First-principles data

PBEsol predicts that the neutral Ga vacancy in Fe3Ga (Pm-3n) (supercell size: 32 atoms, chemical potential limit: Ga-rich) has a defect formation energy of 3.30 eV.
LDA gives a neutral native In interstitial in MgZr5In6 (P-1) (24 atoms per supercell, pure elements as reference) (remark: doubtful: it includes the strain energy of another functional's geometry) a defect formation energy of 1.50 eV.
HSE06 gives the neutral Sr vacancy (site 4 of 4) in Sr7In3O2 (P2/m) (24 atoms per supercell, pure elements as reference) (remark: doubtful: it includes the strain energy of another functional's geometry) a defect formation energy of 1.24 eV.
r2SCAN gives the neutral Al vacancy (next to 8 Ru) in Ru4Al3B2 (P4/mmm) (36 atoms per supercell, pure elements as reference) (remark: doubtful) a defect formation energy of 3.69 eV.
HSE06 predicts that a neutral Pt-on-As antisite (6-fold site) in BaPt2As2 (I4/mmm) (30 atoms per supercell, pure elements as reference) (remark: doubtful: it includes the strain energy of another functional's geometry) has a defect formation energy of 1.09 eV.
r2SCAN predicts that the neutral F vacancy (site 2 of 2) in Li2PbF6 (R3) (36 atoms per supercell, pure elements as reference) has a defect formation energy of 2.97 eV.
HSE06 gives a neutral native Sb interstitial in In3Al4AsSb6 (R3m) (42 atoms per supercell, pure elements as reference) (remark: doubtful: it includes the strain energy of another functional's geometry) a defect formation energy of 3.29 eV.
r2SCAN+rVV10 predicts that a neutral Si-on-Ir antisite (site 1 of 3) in La2Ir3CoSi4 (P-4m2) (30 atoms per supercell, pure elements as reference) has a defect formation energy of 1.92 eV.
LDA predicts that a neutral Ca-on-Mg antisite (4-fold site) in CaMg2Al2N4 (Cm) (27-atom cell, from the pure elements) (remark: doubtful: it includes the strain energy of another functional's geometry) has a defect formation energy of 0.40 eV.
PBEsol gives a neutral Sr vacancy in Sr2IrN2 (I4/mmm) (25-atom cell, from the pure elements) a defect formation energy of 3.25 eV.
SevenNet-l3i5 (machine-learned potential) gives a neutral Sc vacancy in a sheet of ScBiTe3 (35-atom cell, from the pure elements) a defect formation energy of 4.11 eV.
PET-OMat-S (machine-learned potential) gives a neutral Sb-on-Ge antisite in Sr5Ge2Sb (Fmmm) (32-atom cell, from the pure elements) a defect formation energy of -0.52 eV.
MS-B86bl predicts that the neutral K vacancy in Cs2K2HgAs2 (R-3m) (28 atoms per supercell, pure elements as reference) (remark: doubtful: it includes the strain energy of another functional's geometry) has a defect formation energy of 1.44 eV.
HSE06 predicts that the neutral Fe vacancy (site 4 of 4) in Fe5Ni3B4 (Amm2) (36 atoms per supercell, pure elements as reference) (remark: doubtful: it includes the strain energy of another functional's geometry) has a defect formation energy of 1.38 eV.
MACE-MPA-0 (machine-learned potential) gives a neutral O interstitial in NbPt8 (I4/mmm) (27-atom cell, Pt-rich) a defect formation energy of 1.34 eV.
r2SCAN gives the neutral Cu vacancy in AgCu2Cl4 (P-42m) (28 atoms per supercell, pure elements as reference) a defect formation energy of 1.36 eV.
MACE-MPA-0 (machine-learned potential) predicts that the neutral In vacancy (site 2 of 2) in In3Ga2P5 (C2) (30 atoms per supercell, pure elements as reference) has a defect formation energy of 2.44 eV.
SevenNet-l3i5 (machine-learned potential) predicts that the neutral Ag vacancy (site 6 of 6) in Ag11CuSn3Sb (Pmm2) (32 atoms per supercell, pure elements as reference) has a defect formation energy of 0.35 eV.
PBEsol gives the neutral Ti vacancy in TiNb2Ge2 (P4/mbm) (30 atoms per supercell, pure elements as reference) a defect formation energy of 3.11 eV.
r2SCAN+SOC gives neutral interstitial B in LaRhGa5 (P4/mmm) (28 atoms per supercell, pure elements as reference) (remark: doubtful: it includes the strain energy of another functional's geometry) a defect formation energy of 0.66 eV.
rev-vdW-DF2 gives the neutral Sr vacancy in SrHf2N3 (Immm) (30 atoms per supercell, pure elements as reference) (remark: doubtful: it includes the strain energy of another functional's geometry) a defect formation energy of 1.83 eV.
r2SCAN gives the neutral O vacancy in SrRuCoO6 (P312) (27 atoms per supercell, pure elements as reference) a defect formation energy of 1.75 eV.
PBEsol gives the neutral Y vacancy (6-fold site) in Y8GeAs3Te3 (R-3m) (30 atoms per supercell, pure elements as reference) a defect formation energy of 3.06 eV.
LDA gives the neutral Na vacancy (site 2 of 2) in Na2InBiI6 (R3) (40 atoms per supercell, pure elements as reference) (remark: doubtful: it includes the strain energy of another functional's geometry) a defect formation energy of 2.72 eV.